First-principles data

monoclinic K<sub>3</sub>S<sub>6</sub>Th<sub>2</sub>Y [#12] by r²SCAN+rVV10 → heat of formation -2.01 eV per atom
monoclinic Bi<sub>7</sub>O<sub>18</sub>Ta<sub>3</sub> [#12] by HSE06 → calculated direct band gap 3.68 eV, calculated energy gap including spin-orbit interaction 3.19 eV, calculated direct gap E<sub>g</sub>,dir with spin-orbit coupling included 3.25 eV
α-copper(II) molybdate by r2SCAN → spontaneous magnetization 0.045 T
monoclinic BiCl<sub>6</sub>CuTl [#5] by r²SCAN+rVV10 → magnitude of m<sub>s</sub>(Cu) with SOC 0.57 μB
BaErCuS3 [Cmcm] by r2SCAN → B/G ratio 1.81, longitudinal sound velocity 4.32 km s⁻¹, S-wave velocity V<sub>S</sub> 2.44 km s⁻¹, mean acoustic wave velocity 2.71 km s⁻¹, θ<sub>Debye</sub> 285 K, minimum lattice thermal conductivity 0.64 W/(m K)
monoclinic F<sub>6</sub>Ge<sub>2</sub>Mn [#14] by r²SCAN+U → elastic tensor component C<sub>11</sub> 15.7 GPa, elastic tensor component C<sub>12</sub> 5.5 GPa, elastic tensor component C<sub>13</sub> 10.5 GPa, elastic tensor component C<sub>22</sub> 14.2 GPa, elastic tensor component C<sub>23</sub> 17.1 GPa, elastic tensor component C<sub>33</sub> 72.3 GPa
monoclinic AlTa<sub>2</sub>Te<sub>4</sub> [#14] by r²SCAN+rVV10 → average QTAIM charge of Al 1.15 e, average QTAIM charge of Ta 1.00 e, average QTAIM charge of Te -0.78 e
monoclinic LaO<sub>8</sub>P<sub>2</sub>V [#5] by r²SCAN+U → magnetic moment 0.00 Bohr magnetons per atom
LaMg2Co [Cmcm] by r2SCAN → electric field gradient V<sub>zz</sub> at La 1.95 ×10²¹ V/m², asymmetry parameter of the electric field gradient at La 0.87, absolute value of the nuclear quadrupole coupling constant of lanthanum 9.72 MHz, frequency of the uppermost La NQR line 1.91 MHz, electric field gradient V<sub>zz</sub> at Mg -1.00 ×10²¹ V/m², asymmetry parameter of the electric field gradient at Mg 0.54
monoclinic BaCaSb<sub>4</sub> [#6] by r²SCAN+rVV10 → mean atomic volume 32.2 Å³ per atom
Rb$_{2}$KTlF$_{4}$ [P2/m, no. 10] by r2SCAN → calculated direct gap E<sub>g</sub>,dir with spin-orbit coupling included 4.30 eV
tetragonal Sb<sub>2</sub>TaZr<sub>5</sub> [#140] by r2SCAN → elastic tensor component C<sub>11</sub> 215 GPa, elastic tensor component C<sub>12</sub> 78.3 GPa, elastic tensor component C<sub>13</sub> 54.3 GPa, elastic tensor component C<sub>33</sub> 186 GPa, elastic tensor component C<sub>44</sub> 35.4 GPa, elastic tensor component C<sub>66</sub> 79.3 GPa